Computed values

compound & symmetry & system & functional & remark & result \\
\hline
non-crystalline In–Ga–Zn oxide with [In]:[Ga]:[Zn] = 4:1:1 & - & O atom (bonded to 2 In, 1 Ga and 1 Zn at 1.89 to 2.23 Å), defect-free, quenched sample 7 & HSE06 on r2SCAN geometries & such values missed their lab check; a learned potential made the glass & nuclear quadrupole coupling constant C_Q of ¹⁷O -1.89 MHz \\
Si2N2O & Cmc21 & Mn on Si's site, charge +1, spin 1, about C1 symmetry, nucleus: N with 1 Mn at 1.76 Å and 2 Si at 1.76 Å, 1.76 Å from the atom with the most spin, the lower in isotropic coupling's size of 2 such & DFT-HSE06 & - & principal component of A(¹⁴N) with the smallest absolute value 1.10 MHz; intermediate-magnitude principal value of the ¹⁴N hyperfine tensor -3.46 MHz; largest-magnitude principal component of the nitrogen-14 hyperfine interaction -8.48 MHz; part of the ¹⁴N hyperfine constant a_iso due to core-electron spin polarization -0.57 MHz \\
tin sulfide SnS2 & P-3m1 & 1T polytype, in shear on (0001) along [2-1-10], other stresses relaxed & optB88-vdW & not checked against measurements; the indices depend on the axes' setting, which may be turned 180° about c from the usual one & engineering shear strain γ at the ideal shear strength 8.8 % \\
perfect crystal of L12 Al3Sc & - & pulled normal to (111) at 0 K with the lateral lattice held and no shear, in its smallest cell, which allows no slip, tension positive & RPBE & - & normal stress σn (ε = 18%) 13.5 GPa; normal stress σn (ε = 21%) 13.8 GPa; normal stress σn (ε = 21.75%) 13.8 GPa; normal stress σn (ε = 22.5%) 13.8 GPa; normal stress σn (ε = 24%) 13.7 GPa; normal stress σn (ε = 27%) 13.5 GPa \\
O absorbed interstitially just under the Al-terminated Al3Ta(110) surface & - & 1.4 O atoms/nm², most stable site 2.15 to 5 Å deep & rev-vdW-DF2 & - & z(O) − z(top atoms of clean surface) -3.83 Å; distance from the oxygen atom to its nearest aluminum neighbor 1.95 Å; distance from the oxygen atom to its nearest tantalum neighbor 2.11 Å; QTAIM charge of O -1.84 e \\
amorphous ternary oxide containing indium and zinc in a mole ratio of 1 to 2 & - & O atom (bonded to 1 In and 3 Zn; 3.55 Å from the defect) at an O vacancy holding one H (charge -1; as H on metal; the missing O was bonded to 4 Zn; nearest metals Zn at 1.8 Å, Zn at 1.8 Å, Zn at 2.0 Å, Zn at 2.1 Å and Zn at 2.9 Å) & HSE06 on r2SCAN geometries & such values missed their lab check; a learned potential made the glass; it may ionize in a larger cell; metals trap two of the electrons, and in HSE06 such forms are almost never as stable as charge +1 & nuclear quadrupole coupling constant C_Q of ¹⁷O -1.02 MHz \\
fluorine-doped α-Ga2O3 (R-3c), 2.08% O-site substitution, 1.3×10²¹ cm⁻³ & - & periodic array of neutral dopants, at the undoped r2SCAN lattice, no spin-orbit coupling & LAK on r2SCAN geometries & not checked against measurements & band velocity at the Fermi surface normalized to the undoped band's (corrected for the dopant array's band folding) 1; spectral weight of the unfolded band at the Fermi surface 98 %; relative F weight in the band's Fermi-surface states 0.8 %; pre-doping band weight on the replaced atom at EF 1.0 % \\
Ru(dmbd)(CO)3 adsorbed on Al/Ru-terminated RuAl(110) & - & dmbd: 2,3-dimethylbutadiene & rev-vdW-DF2 & some starts fell apart, so it may be short-lived & smallest bond length between Ru of the adsorbate and Al of the surface 2.60 Å; shortest Ru-Ru bond length at the adsorbate/surface interface 2.72 Å; smallest bond length between C of the adsorbate and Ru of the surface 2.02 Å; smallest bond length between C of the adsorbate and Al of the surface 2.26 Å; smallest bond length between H of the adsorbate and Ru of the surface 1.90 Å; smallest bond length between O of the adsorbate and Ru of the surface 2.23 Å \\
CO2(ads) on clean Ta(110) & - & coverage 0.81 per nm², intact & rev-vdW-DF2 & the same calculation in r2SCAN+rVV10 missed its lab check; at best metastable, as a reacted form is lower in r2SCAN+rVV10 & E_slab+ads − E_slab − E_ads,free -2.33 eV \\
palladium silicide Pd2Si & P-62m & point defect Sn_Si, the lowest of the inequivalent sites & DFT-r2SCAN & - & partial charge on tin from Bader analysis 0.76 e; atomic magnetic moment of tin 0 μB; relaxation volume 9.8 Å^3; d_min(Sn-Pd) 2.57 Å \\
bare Si(100) showing the p(2×2) buckled-dimer structure & - & reaction MoO2Cl* → MoO2* + Cl* (further dissociation; following MoO2Cl2 → MoO2Cl* + Cl*; the grafted Mo is bonded to one Si of the surface), 1.18 nm² cell & r2SCAN+rVV10 & its electronic state is in doubt; other bonds change too; the saddle covers only part of the step & d(Cl–Si) at the TS (bond formed) 2.59 Å; d(Mo–Si) at the TS (bond formed) 4.57 Å; R(Mo-Cl) in the transition-state geometry, bond broken 2.64 Å; νi(TS), lower bound 126 cm-1 \\
non-crystalline In–Ga–Zn oxide with [In]:[Ga]:[Zn] = 3:1:1 & - & O atom (bonded to 2 In and 2 Zn; 2.49 Å from the defect) at interstitial H (charge +1; as a hydroxyl; nearest metals Zn at 2.3 Å, Zn at 2.5 Å, In at 2.6 Å, In at 2.8 Å and In at 2.8 Å) & HSE06 on r2SCAN geometries & such values missed their lab check; a learned potential made the glass; includes a lasting rearrangement of the glass & nuclear quadrupole coupling constant C_Q of ¹⁷O 3.44 MHz \\
wurtzite GaN & P63mc & (F_i + Sn_Ga) complex, charge +1, C1 symmetry, local vibrational mode: the 3rd highest of 3, mainly a stretch of Ga-F, in a phonon gap & DFT-r2SCAN & its lab check passed, but had no case like this & ν_harm(¹⁵N) − ν_harm(¹⁴N) for substitution of one N at a distance of 2.17 Å from the defect F -5.5 cm-1 \\
clean m-HfO2(-111) & - & surface Hf atom (bonded to 6 O and H; 0.9 Å below the adsorbate-free surface's top heavy atom; one of 2 alike) beside intact adsorbed trisilylamine, coverage 0.76 per nm² & HSE06 ΔSCF on r2SCAN+rVV10 geometries & its lab check passed, but had no case like this; its calibration, in a metal, may not carry over; at best metastable, as a reacted form is lower; less sure for a transition metal in a compound & Hf 4f7/2 BE (vs. E_vac of the adsorbate-free surface, one-point calibration to experiment) 21.62 eV \\
zincblende GaAs & F-43m & point defect P_i, charge -1, no free-carrier scattering & PBEsol (partly with r2SCAN force constants) + T-matrix and Boltzmann transport & the same calculation in r2SCAN missed its lab check on dopants that give free carriers; the defect's scattering is probably a little low; from a small supercell, whose images affect the defect strongly & concentration of defects at which the phonon thermal conductivity at 300 K falls by 10% 4.1e+18 per cm³; concentration of defects at which the phonon thermal conductivity at 300 K falls by 50% 7.2e+19 per cm³ \\
reaction Ti(N(CH3)2)2Cl2* → Ti(N(CH3)2)2Cl* + Cl* on Al-terminated Al3Ti(110) precovered with 2.9 N(CH3)2 per nm² & - & 1.4 nm² cell & optB88-vdW//rev-vdW-DF2 & the same calculation in rev-vdW-DF2 missed its lab check on clean surfaces' barriers; the barrier may be too high, as the path starts above the reactants' lowest state; the program warned about an electronic state; the layer rearranges into a higher form than its reference, and a lower one may exist & TS energy vs. gas-phase reactant -0.27 eV; TS energy shift, covered minus clean surface, gas-referenced 1.44 eV \\
Mo & Im-3m & randomly distributed Cr_Mo substitutional defects, 6.0 per 100 lattice sites, begun with parallel moments, atoms at rest, averaged over directions, two spin channels in parallel & LDA + Kubo-Greenwood on PBEsol geometries & the extrapolation to zero broadening is over 20% unsure; spin mixing could raise it & ρ0 1.1 μΩ-cm; residual electrical resistivity normalized by defect concentration 0.18 μΩ cm per % of sites \\
Zr-substituted TaSi2(10-12) (Si-terminated, one Si → Zr, site depth 1.9 Å) & - & Zr relaxes off the site & rev-vdW-DF2 & a host atom moved far off its site & z(Zr) − z(top atoms of clean surface) -1.40 Å; deviation of the zirconium atom from the regular lattice position 0.82 Å; distance from the zirconium atom to its nearest tantalum neighbor 2.60 Å; distance from the zirconium atom to its nearest silicon neighbor 2.62 Å; QTAIM charge of Zr 0.92 e; Δr_max (host atoms) 1.24 Å \\
tantalum aluminum carbide Ta2AlC & P63/mmc & point defect Mn_i & PBEsol on r2SCAN geometries & - & atomic magnetic moment of manganese 1.47 μB \\
hydroxylated bixbyite Y2O3(111) slab with 3.1 OH_br per nm² plus 1.0 adsorbed HF per nm² & - & removal of one surface atom as H2O(g), 1.94 nm² cell & HSE06//r2SCAN+rVV10 & not checked against measurements; a rebuilt layer, which a real surface needn't reach; an upper bound & lowest removal energy found among the sites, with any ligands supplied by the surface 1.69 eV \\
non-crystalline ZrSiO4 & - & one Kr atom & PBE0-D3(BJ) on r2SCAN+rVV10 geometries & not checked against measurements; a learned potential made the glass; in some cells what the saddle joins is unconfirmed & median percolation barrier for permeation through 5 glass cells, each measured from the free gas 3.17 eV; median percolation barrier for diffusion through 5 glass cells, each measured from its deepest site 3.04 eV \\
GaAlAs2 (P-4m2) with Cd on 3.12% of the Ga sites (3.4×10²⁰ cm⁻³) & - & ordered alloy, periodic array of neutral dopants, at the undoped r2SCAN lattice & DFT-r2SCAN & the same calculation in HSE06 missed its lab check & relative spin-orbit correction to the hole conductivity mass (host bands held rigid, equal hole density) 23 % \\
InGaZnO4 (R3m) with P on 11.1% of the In sites (1.4×10²¹ cm⁻³) & - & crystal with Ga and Zn in separate layers, periodic array of neutral dopants, at the undoped r2SCAN lattice, lowest competing form, site symmetry 1 & DFT-r2SCAN & not checked against measurements & energy relative to the preferred form with site symmetry m 0.01 eV; average bond length around P 2.229 Å; length of the shortest bond to phosphorus 1.688 Å; largest distance from P to a nearest neighbor 2.828 Å; displacement Δr of P relative to the host lattice site 0.47 Å \\
gaseous GaMe2(tBu) & - & name: (tert-butyl)dimethylgallium & CCSD(T)//ωB97X-D3(BJ) & - & ionization energy without geometry relaxation 8.55 eV \\